formula; space group; functional; total magnetic moment per atom [μB/atom]
NiPtO3; R-3; r2SCAN+U; 0.00